First-principles data

Within r2SCAN+rVV10, Cu3(SeO3)2Br2 (C2/m) is found to have a hole density of states mass of 7.7 m_e, an effective density of valence states at 300 K of 5.4e+20 per cm³ and a distance to the next valence band of its spin of 0.00 eV. AgIrBr4 (C2/m) was studied in r2SCAN+rVV10, where its hole density of states mass equals 1.2 m_e, its effective density of valence states at 300 K equals 3.3e+19 per cm³ and its distance to the next valence band equals 0.64 eV.